Q: What does DFT (PBE) give for CZr (P6_3/mmc, No. 194)?
A: The bulk modulus K is 196 GPa.
In experiments on CZr (Fm-3m), the bulk modulus is 206 GPa (298 K).

Task: estimate the DFT (PBE) result for Ta2CoB2 (P4/mbm).
Answer: bulk modulus K 273 GPa